Calculated properties

When N substituting for C (site 1 of 2) in graphite (C) (P63/mmc) (3.57% N) is calculated with r²SCAN (remark: doubtful), the net μ_spin per cell is 0.125 μ_B and the maximum local spin moment is 0.017 μ_B.